DFT results

Task: estimate the TASK on r²SCAN+rVV10 geometries result for a shorted capacitor of wurtzite Al0.67Sc0.33N (0001) between Pt(111) electrodes (8 cation planes thick, ordered alloy with zigzag chains of the rarer cation, fcc Pt strained to fit the film, abrupt single-domain model, with 1 N removed and 1 O added for each outermost cation at its top interface, at the bottom electrode) (remark: the same calculation in r2SCAN+rVV10 missed its lab check; a band edge is near the Fermi level in r2SCAN+rVV10, so carriers may spill into the film; includes any change in the interface's bonding).
Answer: Φ_n(P away from electrode) − Φ_n(P toward electrode) -0.66 eV